Simulation summary

## AlZn3Mg2 (space group No. 166)
r2SCAN meta-GGA results
length of lattice vector a: 5.191 Å
c-axis lattice parameter: 12.83 Å
D_calc: 4.522 g cm⁻³
average nearest-neighbor distance: 2.748 Å
mean interatomic distance between magnesium and its 16 nearest neighbouring atoms: 3.086 Å

## Ga2Ni2Ge (space group No. 12)
r2SCAN meta-GGA results
length of lattice vector a: 6.955 Å
unit-cell edge length b: 4.010 Å
c-axis lattice parameter: 4.906 Å
D_calc: 7.997 g cm⁻³
average nearest-neighbor distance: 2.416 Å
mean interatomic distance between germanium and its 6 nearest neighbouring atoms: 2.421 Å

## ordered In0.75Ga0.25P0.75Sb0.25 (space group No. 8)
r2SCAN meta-GGA results
length of lattice vector a: 13.94 Å
unit-cell edge length b: 4.202 Å
c-axis lattice parameter: 7.321 Å
D_calc: 4.945 g cm⁻³
average nearest-neighbor distance: 2.514 Å
interaxial angle β in the conventional cell: 99.81 deg

## Zr2Se (space group No. 129)
r2SCAN meta-GGA results
length of lattice vector a: 3.781 Å
c-axis lattice parameter: 9.059 Å
D_calc: 6.705 g cm⁻³
average nearest-neighbor distance: 2.796 Å